Sc₄Ga₃N₇ in R3̄m, #166 was studied in HSE, where its calculated smallest direct gap equals 1.917 eV and its hole mass (harmonic mean over directions) equals 0.586 m_e.

RbBaSrO₆I in R3, #146 was studied in r²SCAN, where its calculated smallest direct gap equals 2.933 eV.

Within DD-r2SCANH, 1T-tin(IV) selenide (under 4 GPa) is found to have a calculated smallest direct gap of 1.810 eV. As measured, SnSe2 (CdI2 type, P-3m1) at ambient pressure has a smallest direct gap of 1.62 eV (single crystal, 300 K, forbidden direct transitions, optical absorption edge).

Within BLYP, GaAl₂As₃ in P3m1, #156 is found to have a calculated smallest direct gap of 0.592 eV.

Within r²SCAN, Sc₄SnO₈ in C2/m, #12 is found to have a calculated smallest direct gap of 4.622 eV.

zinc-blende SiGe in F-43m (+1% uniaxial strain along [110], other dimensions held) was studied in GFN1-xTB (tight binding), where its calculated smallest direct gap equals 1.816 eV.

Al₂NP in R3m, #160 was studied in HSEsol, where its calculated smallest direct gap equals 0.253 eV.

tin(IV) sulfide (SnS₂) in R3̄m, #166 (+4.5% [11̄00] uniaxial strain, lateral dimensions fixed) was studied in rVV10, where its calculated smallest direct gap equals 0.769 eV. Measurements on unstrained SnS2 (CdI2 type (C6), P-3m1) find a smallest direct gap of 2.88 eV (direct transition, optical absorption).

Within HSE, InGa₆P₅As₂ in R3m, #160 (uniaxial strain ∥ [112̄0]: -2.25%) is found to have a calculated smallest direct gap of 1.179 eV, an energy relative to the unstrained cell of 4.671 meV/atom and a uniaxial stress, positive in tension of -3.079 GPa.

Within M05-2X, Mg3Te2S in Cc (-0.75% biaxial strain in the (001) plane) is found to have a calculated smallest direct gap of 5.272 eV.

Within WC, Ga₃BP₄ in Amm2, #38 is found to have a calculated smallest direct gap of 0.828 eV.

TaNb₂Te₆H₃ in Cm, #8 was studied in HSE06+D3(BJ), where its calculated smallest direct gap equals 1.532 eV, its hole mass (harmonic mean over directions) equals 1.485 m_e, its shear modulus (Hill average) equals 49.27 GPa, its Young's modulus (Hill average) equals 117.4 GPa and its Poisson's ratio (Hill average) equals 0.191.